- PtNi₃GeSi₃ in Pm, uniaxial [100] strain of -1%: MACE-MPA-0 (machine-learned potential) E(ε) − E(0) 0.579 meV per atom, uniaxial tensile stress (negative in compression) -1.401 GPa